{"compound": "RbSrTiBr6", "space_group": "Cc", "method": "r²SCAN+U+rVV10 shifted to the HSE06 gap", "long-wavelength limit of the optical refractive index n∞": 1.88, "high-frequency dielectric constant": 3.53, "index of refraction at 589 nm": 1.94, "double refraction at long wavelengths": 0.036, "birefringence at 589 nm": 0.044, "absorption threshold for vertical transitions at α = 1 μm⁻¹ [eV]": 2.73}
{"compound": "ScHfCS", "space_group": "P-3m1", "method": "r²SCAN", "unscreened plasma frequency [eV]": 3.07, "rms Fermi velocity ⟨v_F²⟩^(1/2) [×10⁵ m/s]": 5.00, "λ × ρ0 [×10⁻¹⁶ Ω m²]": 27.7, "minimum plasma frequency [eV]": 0.74, "max. plasma freq. [eV]": 3.73, "ρλ along the most favorable axis [×10⁻¹⁶ Ω m²]": 18.9}
{"compound": "LaYZn2In2", "space_group": "P-3m1", "method": "r²SCAN", "ε2^inter(3 eV)": 14, "ε2^inter(5 eV)": 9.8}
{"compound": "RaZrV2O8", "space_group": "P-3m1", "method": "r²SCAN", "nearest-neighbour bond length d(V–O) [Å]": 1.65, "nearest-neighbour bond length d(Zr–O) [Å]": 2.08, "nearest-neighbour bond length d(Ra–O) [Å]": 2.94}
{"compound": "Ca3AuSn3Ge2", "space_group": "P-62m", "method": "r²SCAN", "Ca 3d contribution to N(EF) in states per eV per Ca atom": 0.25, "Au 5d contribution to N(EF) in states per eV per Au atom": 0.14, "Sn 5s contribution to N(EF) in states per eV per Sn atom": 0.10, "Sn 5p contribution to N(EF) in states per eV per Sn atom": 0.40, "Ge 4s contribution to N(EF) in states per eV per Ge atom": 0.078, "Ge 4p contribution to N(EF) in states per eV per Ge atom": 0.29}
{"compound": "ZrNiGe2", "space_group": "P4/nmm", "method": "r²SCAN", "D(EF) [per eV per atom]": 0.54}
{"compound": "Rb2OsOCl5", "space_group": "I4mm", "method": "r²SCAN+rVV10 shifted to the HSE06 gap", "long-wavelength limit of the optical refractive index n∞": 1.86, "high-frequency dielectric constant": 3.47, "index of refraction at 589 nm": 1.94, "double refraction at long wavelengths": 0.099, "birefringence at 589 nm": 0.113, "absorption threshold for vertical transitions at α = 1 μm⁻¹ [eV]": 2.82}
{"compound": "Ni2Pt3Cu3", "space_group": "Immm", "method": "r²SCAN", "Ni 3d contribution to N(EF) in states per eV per Ni atom": 1.36, "Pt 5d contribution to N(EF) in states per eV per Pt atom": 0.53, "Cu 3d contribution to N(EF) in states per eV per Cu atom": 0.22}
{"compound": "CsAgTe2", "space_group": "C2/m", "method": "r²SCAN+rVV10", "calculated band gap [eV]": 0.40}
{"compound": "BaSr2ZrO5", "space_group": "Immm", "method": "r²SCAN shifted to the HSE06 gap", "refractive index n along [100] at λ = 589 nm": 1.96, "nb(589 nm)": 1.94, "refractive index n in the crystallographic c direction at λ = 589 nm": 1.96}
{"compound": "Mn3Ir", "space_group": "Pmmn", "method": "r²SCAN", "bulk modulus K [GPa]": 135}
{"compound": "WMo2", "space_group": "Cmcm", "method": "r²SCAN", "enthalpy of formation [eV atom⁻¹]": 0.00}
{"compound": "Sr3Ca2Ag4", "space_group": "C2/m", "method": "r²SCAN", "average partial charge on strontium by Bader partitioning [e]": 1.27, "average partial charge on calcium by Bader partitioning [e]": 1.19, "average partial charge on silver by Bader partitioning [e]": -1.55}
{"compound": "K2Co2PdSe4", "space_group": "Fmmm", "method": "r²SCAN", "average partial charge on potassium by Bader partitioning [e]": 0.82, "average partial charge on cobalt by Bader partitioning [e]": 0.49, "average partial charge on palladium by Bader partitioning [e]": -0.02, "average partial charge on selenium by Bader partitioning [e]": -0.65}
{"compound": "Li2BaGeS4", "space_group": "I-42m", "method": "r²SCAN", "occupied S 3p band center relative to the valence band maximum [eV]": -1.66}
{"compound": "C5H6O6U", "space_group": "P21/c", "method": "r²SCAN+rVV10", "occupation n_2p per C atom": 2.5, "occupied C 2p band center relative to the valence band maximum [eV]": -3.74, "occupation n_2p per O atom": 4.5, "occupied O 2p band center relative to the valence band maximum [eV]": -2.42}
{"compound": "Fr2RbSiF7", "space_group": "Cmmm", "method": "r²SCAN", "nearest-neighbour bond length d(Si–F) [Å]": 1.69, "nearest-neighbour bond length d(Fr–F) [Å]": 2.97, "nearest-neighbour bond length d(Rb–F) [Å]": 2.99}
{"compound": "CrNiSb2", "space_group": "P-3m1", "method": "r²SCAN", "DOS at the Fermi level (SOC included) [per eV per atom]": 0.45}
{"compound": "Ca3PtIn3Si2", "space_group": "P-62m", "method": "r²SCAN", "shear modulus of elasticity [GPa]": 45.8, "Young's modulus [GPa]": 113, "Poisson's ratio": 0.23, "ρ_calc [g/cm^3]": 5.87, "bulk modulus [GPa]": 69.1, "universal elastic anisotropy (AU)": 0.32}
{"compound": "Ag5MnCl8", "space_group": "I-4", "method": "r²SCAN+U+rVV10", "occupation n_4d per Ag atom": 9.8, "centroid of the occupied Ag 4d PDOS (EF = 0) [eV]": -2.36, "occupation n_3d per Mn atom": 5.2, "centroid of the occupied Mn 3d PDOS (EF = 0) [eV]": -3.79, "occupation n_3p per Cl atom": 5.6, "centroid of the occupied Cl 3p PDOS (EF = 0) [eV]": -3.16}
{"compound": "Pd5Bi2Sb2", "space_group": "C2/m", "method": "r²SCAN", "occupation n_5s per Sb atom": 1.7, "centroid of the occupied Sb 5s PDOS (EF = 0) [eV]": -9.62, "occupation n_5p per Sb atom": 3.2, "centroid of the occupied Sb 5p PDOS (EF = 0) [eV]": -4.05}
{"compound": "Gd2NBr3", "space_group": "P-1", "method": "r²SCAN+rVV10", "C24 [GPa]": 5.0, "C25 [GPa]": -3.0, "C26 [GPa]": 0.0, "C34 [GPa]": -11.8, "C35 [GPa]": 13.5, "C36 [GPa]": -8.3}
{"compound": "VFe8", "space_group": "I4/mmm", "method": "r²SCAN + SOC", "orbital moment per V atom (M ∥ c) [μB]": -0.027, "V orbital magnetic moment (spin quantization axis along a) [μB]": -0.026}
{"compound": "La3CuSnS7", "space_group": "P63", "method": "r²SCAN", "first-order pressure coefficient of the electronic gap [meV/GPa]": 22.8, "calculated band gap volume deformation potential [eV]": -1.28, "calculated derivative of the smallest direct gap with respect to ln V [eV]": -1.51, "bulk modulus [GPa]": 56.0}